Computed values

| compound | space group | method | average distance between Ag and its 3 nearest neighbours [Å] |
|---|---|---|---|
| La₄Ag₃AuSi₄ | Imm2, no. 44 | r2SCAN | 2.572 |
| La₂AgSi₂ | C2/m, no. 12 | r2SCAN | 2.595 |